Simulation summary

At the r2SCAN level, an In atom (neighbours O at 2.11, 2.15, 2.18, 2.21, 2.21 and 2.24 Å; nearest metal Ga at 2.94 Å; 4.65 Å from the defect) at an O vacancy (charge +1; the missing O was bonded to 2 Ga and 3 Zn; nearest metals Ga at 1.6 Å, Zn at 2.3 Å, Zn at 2.4 Å, Ga at 2.4 Å and Zn at 2.4 Å) in amorphous InGaZnO4 with a low mass density of 5.53 g cm⁻³ (remark: not checked against measurements; a learned potential made the glass; this method's Ga and In couplings were 30 to 70% too small in two measured radicals; the isotropic part lacks core polarization; this form is never the stable one in HSE06) shows an isotropic part of the ¹¹⁵In hyperfine tensor of 96.2 MHz, a principal value of A(¹¹⁵In) with the smallest magnitude of 94.2 MHz, a ¹¹⁵In HFCC (intermediate-magnitude principal component) of 94.6 MHz and a principal value of A(¹¹⁵In) with the largest magnitude of 99.9 MHz.